ScGaO<sub>3</sub> (space group R32, No. 155)
functional: GGA-PBE
mean electron effective mass: 0.46 electron masses

Sn<sub>2</sub>PbSi<sub>5</sub> (space group Cmm2, No. 35), +1% biaxial strain in the (001) plane
functional: r²SCAN
longest distance from Pb to its first shell of neighbours: 2.778 Å
strain normal to the (001) plane: -0.835 %

PbGeSSe (space group Pmm2, No. 25)
functional: WC
formation energy: -0.40 eV per atom

AuGaTe<sub>2</sub> (space group R-3m, No. 166), at 4 GPa
functional: PBE+D3
volume: 23.1 Å³ per atom

VSeTe, sheet
functional: r²SCAN
net magnetic moment: 0.33 μB per atom

TiTaMoAl<sub>9</sub> (space group Fmm2, No. 42)
functional: MACE-MPA-0 (machine-learned potential)
formation energy: -0.35 eV per atom

ZrNbMo<sub>2</sub>N<sub>4</sub> (space group P2/m, No. 10)
functional: PET-OMat-S (machine-learned potential)
lowest optical phonon at the zone centre (negative if imaginary): -182.6 cm⁻¹

ceria (cerium dioxide) (space group Fm-3m, No. 225), +2% uniaxial strain along [110]
functional: HSE
calculated band gap: 3.39 eV
lab value: unstrained CeO2 (cubic, Fm-3m): band gap 3.2 eV

TiMn<sub>4</sub>Fe<sub>3</sub>O<sub>12</sub> (space group Im-3, No. 204)
functional: PBE+U
volume: 10.3 Å³ per atom

CaAuAs (space group P6<sub>3</sub>/mmc, No. 194), +2% biaxial strain in the (10-10) plane, other dimensions held
functional: PET-OMat-S (machine-learned potential)
energy relative to the unstrained cell: 7.227 meV/atom
mean in-plane stress, positive in tension: 2.368 GPa

sulvanite copper niobium sulfide (space group P-43m, No. 215)
functional: GW (G0W0 from PBE)
remark: doubtful: the step to a band edge, which was taken from another method's bands, may not hold here
calculated band gap: 2.59 eV

SnCdSe2 (space group P4/mmm), +2.4% uniaxial strain along [001], other dimensions held
functional: GGA-PBE
energy relative to the unstrained cell: 4.569 meV/atom
uniaxial stress, positive in tension: 2.255 GPa